| formula | space group | theory | atomic volume [Å³ per atom] |
|---|---|---|---|
| monoclinic Nb3 O9 Sc1 | C2/c | r2SCAN | 18.2 |